Simulation summary

Task: estimate the vdW-DF-cx result for CaIn₂TiO₆ [R3] (remark: doubtful: it includes the strain energy of another functional's geometry).
Answer: E_form -2.5 eV atom⁻¹

Task: estimate the r2SCAN result for CuInSnTe₃Se [P1].
Answer: E_form -0.3 eV atom⁻¹

Q: What does r2SCAN+rVV10 give for CoRh₃Si₈ [Pm3̄m] (remark: doubtful: it includes the strain energy of another functional's geometry)?
A: The E_form is -0.5 eV atom⁻¹.

Q: What does PBEsol give for Ag₃NiCu₂Sn₂ [Amm2]?
A: The E_form is 0.0 eV atom⁻¹.